DFT results

Formula; Space group; Method; Magnetization M [Bohr magnetons per atom]
Co2GeAs; P21/c; DFT (PBEsol); 0.0
AsTeSe2; P1; r2SCAN meta-GGA; 0.0
tetraindium triselenide; Pnnm; r2SCAN meta-GGA; 0.0
YHg2Te; Cmcm; r²SCAN+rVV10; 0.0
Sc6Se5S; C2/m; r2SCAN meta-GGA; 0.0
Fe4Al; I4/m; r2SCAN meta-GGA; 2.0
Sr2Pt2In; C2/c; r2SCAN meta-GGA; 0.0
Pt5ZnGe; P4/mmm; r2SCAN meta-GGA; 0.0